At the DFT (r2SCAN) level, ScGa3Al2N6 [Cm] shows a V/N of 11.6 Å3/atom. According to MACE-MPA-0 (machine-learned potential), Al4O8Si [C2/m] has a V/N of 9.8 Å3/atom.